Calculated properties

Hf₂TlC (R3̄m) by r2SCAN => bulk elastic modulus 137 GPa
Sc4MgAg3 (Pmmm) by r2SCAN => bulk elastic modulus 77 GPa
SrLu₃AlSiO₉ (P2₁/c) by r2SCAN => bulk elastic modulus 125 GPa
ZnBeTe₂ (P3m1) by r2SCAN => bulk elastic modulus 54 GPa